Calculated properties

the gas-phase ion-pair formation e⁻ + HfEtCl → HfCl⁺ + C2H5⁻ + e⁻ | PBE0-D3(BJ)//ωB97X-D3(BJ) (remark: not checked against measurements; the spin-orbit correction may lower a closed shell slightly too much) | thermodynamic threshold energy at 0 K: 10.16 eV
gas-phase dissociative ionization e⁻ + SnCl3(OMe) → SnCl3 + OCH3⁺ (rearranged) + 2 e⁻ | B2GP-PLYP-D3(BJ)//ωB97X-D3(BJ) (remark: not checked against measurements) | thermodynamic threshold energy at 0 K: 10.25 eV
gas-phase ion-pair formation e⁻ + CH2OMe → OCH3⁺ (rearranged) + CH2⁻ + e⁻, parent molecule: methoxymethyl radical | PBE0-D3(BJ)//ωB97X-D3(BJ) (remark: not checked against measurements) | thermodynamic threshold energy at 0 K: 10.89 eV
the gas-phase dissociative ionization e⁻ + Ru(CO)3(NMe3) → Ru(CO)2(NMe3)⁺ (rearranged) + CO + 2 e⁻ | B2GP-PLYP-D3(BJ)//ωB97X-D3(BJ) (remark: not checked against measurements) | thermodynamic threshold energy at 0 K: 8.41 eV